DFT results

At the PET-OMat-S (machine-learned potential) level, V2GaC MAX phase (+1.2% uniaxial strain along [11-20]) shows a strain energy E_s of 1.374 meV atom⁻¹ and an applied uniaxial stress (σ > 0 for tension) of 3.006 GPa.

At the HISS level, In3Al3P5Bi (Cm) shows a V/N of 24.3 Å3/atom.